monoclinic KAmGeS4 in No. 4; r²SCAN+rVV10 shifted to the HSE06 gap; long-wavelength index of refraction: 2.21; high-frequency dielectric constant: 4.89; optical constant n at 589 nm: 2.49; birefringence in the long-wavelength limit: 0.150; 589 nm birefringence: 0.359; direct-transition absorption onset at α = 1 × 10⁴ cm⁻¹: 2.08 eV
cubic CaAgSb in No. 216; r²SCAN+rVV10 shifted to the HSE06 gap; long-wavelength index of refraction: 3.64; high-frequency dielectric constant: 13.2; optical constant n at 589 nm: 4.29; direct-transition absorption onset at α = 1 × 10⁴ cm⁻¹: 1.00 eV; calculated excess of the optical onset over the energy gap: 0.43 eV; direct-transition absorption onset at α = 10 × 10⁴ cm⁻¹: 1.56 eV
monoclinic NaCd2MnBr8 in No. 10; r²SCAN+U+rVV10 shifted to the HSE06 gap; long-wavelength index of refraction: 2.18; high-frequency dielectric constant: 4.73; optical constant n at 589 nm: 2.02; birefringence in the long-wavelength limit: 0.339; 589 nm birefringence: 0.301; direct-transition absorption onset at α = 1 × 10⁴ cm⁻¹: 1.41 eV
triclinic Mn3Fe2Sn(PO4)6 in No. 1; r²SCAN+U shifted to the HSE06 gap; long-wavelength index of refraction: 1.89; high-frequency dielectric constant: 3.57; optical constant n at 589 nm: 2.09; birefringence in the long-wavelength limit: 0.069; 589 nm birefringence: 0.141; direct-transition absorption onset at α = 1 × 10⁴ cm⁻¹: 1.95 eV
tetragonal NaCuO in No. 139; r²SCAN shifted to the HSE06 gap; long-wavelength index of refraction: 2.01; high-frequency dielectric constant: 4.02; optical constant n at 589 nm: 2.14; birefringence in the long-wavelength limit: 0.118; 589 nm birefringence: 0.171; Abbe number: 8.4
triclinic Cs2Hg3Sn2S8 in No. 2; r²SCAN+rVV10 shifted to the HSE06 gap; long-wavelength index of refraction: 2.30; high-frequency dielectric constant: 5.30; optical constant n at 589 nm: 2.45; birefringence in the long-wavelength limit: 0.107; 589 nm birefringence: 0.141; direct-transition absorption onset at α = 1 × 10⁴ cm⁻¹: 2.86 eV
Tl2MnBr3Cl in Immm; r²SCAN+U+rVV10 shifted to the HSE06 gap; long-wavelength index of refraction: 2.07; high-frequency dielectric constant: 4.31; optical constant n at 589 nm: 2.15; birefringence in the long-wavelength limit: 0.054; 589 nm birefringence: 0.062; Abbe number: 20
trigonal CsIrZnH6 in No. 149; r²SCAN shifted to the HSE06 gap; long-wavelength index of refraction: 1.98; high-frequency dielectric constant: 3.92; optical constant n at 589 nm: 2.04; birefringence in the long-wavelength limit: 0.115; 589 nm birefringence: 0.138; Abbe number: 23